{"formula": "CrVZrN3", "sg": "P3m1", "case": "(0001) biaxial strain, ε = +0.75%", "xc": "DFT (LDA)", "D(E) averaged from about 0.2 eV below to about 0.2 eV above E_F [states/eV per atom]": 0.557, "spin polarization around the Fermi energy [%]": 0.14, "maximum local spin moment [μ_B]": 1.705, "magnetocrystalline anisotropy K per atom (K > 0 for an easy axis) [meV atom⁻¹]": -0.003, "magneto-crystalline anisotropy energy (MAE) per volume (positive values favour an easy axis) [MJ/m³]": -0.054, "m_L (most magnetic element) [μ_B]": -0.020}
{"formula": "Fe3CoPdNi", "sg": "P4mm", "xc": "DFT-PBEsol", "D(E) averaged from about 0.2 eV below to about 0.2 eV above E_F [states/eV per atom]": 1.085, "spin polarization around the Fermi energy [%]": -70.87, "maximum local spin moment [μ_B]": 2.844}
{"formula": "Ti3In5", "sg": "Pmmm", "xc": "DFT-r2SCAN", "D(E) averaged from about 0.2 eV below to about 0.2 eV above E_F [states/eV per atom]": 0.526}
{"formula": "HfTa4C3N", "sg": "Cm", "case": "+1% uniaxial strain along [100]", "xc": "MVS", "D(E) averaged from about 0.2 eV below to about 0.2 eV above E_F [states/eV per atom]": 0.404}
{"formula": "NbVNi6", "sg": "P-6m2", "xc": "DFT (LDA)", "D(E) averaged from about 0.2 eV below to about 0.2 eV above E_F [states/eV per atom]": 0.755}
{"formula": "Sc2AsTe", "sg": "P63/mmc", "xc": "DFT-PBEsol", "D(E) averaged from about 0.2 eV below to about 0.2 eV above E_F [states/eV per atom]": 0.524, "modulus of rigidity (Hill average) [GPa]": 53.42, "polycrystalline Young's modulus (Hill) [GPa]": 131.8, "elastic tensor component C11 [GPa]": 137.8, "elastic tensor component C12 [GPa]": 47.60, "elastic tensor component C13 [GPa]": 57.73}
{"formula": "UNi4Al", "sg": "F-43m", "case": "+2% biaxial strain in the (001) plane", "xc": "DFT-PBEsol", "remark": "doubtful: the average over energy may be far from the value at the Fermi level itself, and can even change the other way", "D(E) averaged from about 0.2 eV below to about 0.2 eV above E_F [states/eV per atom]": 1.502}
{"formula": "Hf2MnCo3", "sg": "R-3m", "case": "-1% biaxial strain in the (0001) plane", "xc": "DFT-HSE06", "D(E) averaged from about 0.2 eV below to about 0.2 eV above E_F [states/eV per atom]": 0.417, "spin polarization around the Fermi energy [%]": -11.05, "maximum local spin moment [μ_B]": 3.198}